DFT results

According to MS-PBEl, a (010) film of Sc6SiSe5 (about 12 Å thick ({110} on the underlying cubic axes)) has a calculated energy gap of 0.0 eV. According to DFT (r2SCAN), PtCuAl4 (space group C2/m) has a density of states within about 0.4 eV of the Fermi energy of 0.328 states/eV per atom. At the DFT (r2SCAN) level, Pb6S5Se (space group Pmmm) shows a lattice parameter a of 4.244 Å, a unit cell dimension b of 6.026 Å and a cell length c of 12.74 Å. According to DFT (PBEsol), a neutral P vacancy (V$_\text{P}$) in CaBaLi$_2$P$_2$ (space group P$\bar{3}$m1, #164) (pure-element reservoirs, 54-atom supercell) has a ΔE$_f$ of 3.6 eV. At the mBEEF level, Si on the Al site (Si$_\text{Al}$) (site 1 of 2) in Al$_2$Ga$_3$BAs$_6$ (space group P3m1, #156) (1 in every 6 substituted) shows a calculated maximum gap around the Fermi energy of 0.477 eV and a calculated HOMO-LUMO energy gap ΔE$_{HL}$ of 0.000 eV. At the HISS level, cubic barium fluoride shows a longitudinal wave speed c$_L$ in a polycrystal of 4.444 km/s, a shear sound speed (polycrystalline) of 2.345 km/s and a θ$_D$^el of 288.6 K. Measurements on it find a longitudinal speed of sound of 4.342 km/s (fluorite, 298 K, Hill average, pulse superposition), a transverse speed of sound of 2.284 km/s (fluorite, 298 K, Hill average, pulse superposition) and a Debye temperature of 294 K (CaF2 type, 298 K, diffraction, X-ray Debye-Waller factors). According to BEEF-vdW, Ga$_4$CuIr$_2$Sr (11$\bar{2}$0) (space group R$\bar{3}$m, #166) (d$_{slab}$ = 10.6 Å) has a density of states within about 0.2 eV of the Fermi energy of 0.479 states/eV per atom. According to MACE-MPA-0 (machine-learned potential), Ru$_3$MnTa$_2$ (space group P4/mmm, #123) has an average volume per atom of 15 Å³ per atom. According to DFT (r2SCAN), Ga substituting for Ti in Ti4Co7Ge6 (space group Im-3m) (1 in 8) has a lattice parameter a of 7.594 Å, an average distance from the dopant site to its 12 nearest neighbors of 2.695 Å and a change in average atomic volume of 0.126 %. According to SevenNet-0 (machine-learned potential), NbZrN (space group P4/nmm, #129) has a stiffness matrix element C44 of 28.74 GPa, a Poisson's ratio (Voigt–Reuss–Hill average) of 0.377, a longitudinal wave speed c$_L$ in a polycrystal of 5.164 km/s, a shear sound speed (polycrystalline) of 2.296 km/s and a θ$_D$^el of 317.5 K. At the DFT (LDA) level, ZnAg$_2$La (11$\bar{2}$0) (space group R$\bar{3}$m, #166) (d$_{slab}$ = 11.4 Å) (remark: doubtful: it includes the strain energy of another functional's geometry) shows a surface energy σ of 1.1 J/m². According to HISS, BiTaTi$_2$ (110) (space group P4/mmm, #123) (d$_{slab}$ = 7.4 Å) (remark: doubtful: it includes the strain energy of another functional's geometry) has a surface energy σ of 1.4 J/m². At the DFT (r2SCAN) level, Al$_2$ScSi$_2$ (11$\bar{2}$0) (space group P$\bar{3}$m1, #164) (d$_{slab}$ = 10.3 Å) shows a density of states within about 0.2 eV of the Fermi energy of 0.344 states/eV per atom. According to DFT (PBEsol), the (100) surface of Ba2InO3F (space group P4/nmm) (4.2 Å film) has a surface energy σ of 0.7 J/m². According to DFT (PBEsol), Ir substituting for As in Cu3AsS4 (space group Pmn21) (1 in 4) has a density of states within about 0.4 eV of the Fermi energy of 0.276 states/eV per atom. According to DFT (r2SCAN), a neutral N vacancy (next to 3 Ga and 3 In) in In3GaN4 (space group R-3m) (32-atom cell) has a mean radial shift ⟨Δr⟩ of the defect's first neighbours (negative if inward) of 0.027 Å and a maximum atomic displacement in the host lattice of 0.110 Å. According to hybrid DFT (HSE06), Fe substituting for Mn in Cs2MnCl4 (space group C2/m) (1 in 4) (remark: doubtful) has a calculated maximum gap around the Fermi energy of 3.759 eV. According to DFT (LDA), Hf4Zr4Mo3WIr4 (space group P-43m) has a ΔE$_f$ of -0.5 eV/atom. At the r2SCAN+D3(BJ)-ATM level, a neutral Ag-on-Pd antisite in La3Pd2Ag (space group R-3c) (24-atom cell, from the pure elements) shows a ΔE$_f$ of 1.3 eV. At the HLE17 level, Ti on the Nb site (Ti$_\text{Nb}$) (site 4 of 4) in NbTaN$_2$ (space group P3m1, #156) (25% Ti doping) shows a density of states within about 0.4 eV of the Fermi energy of 0.273 states/eV per atom. According to optPBE-vdW, Pt$_8$W (001) (space group I4/mmm, #139) (d$_{slab}$ = 7.8 Å) has a work function φ of 5.6 eV. At the SCAN+rVV10 level, lutetium oxyselenide (space group P6$_3$/mmc, #194) shows a directionally averaged hole effective mass (harmonic mean) of 0.667 m0. At the DFT (r2SCAN) level, Sc$_2$LaNO$_2$ (11$\bar{2}$0) (space group P$\bar{3}$m1, #164) (d$_{slab}$ = 8.0 Å) shows a surface energy σ of 2.0 J/m². At the DFT (LDA) level, ZnAu$_2$Hf (110) (space group Fm$\bar{3}$m, #225) (d$_{slab}$ = 9.2 Å) shows a surface energy σ of 2.0 J/m².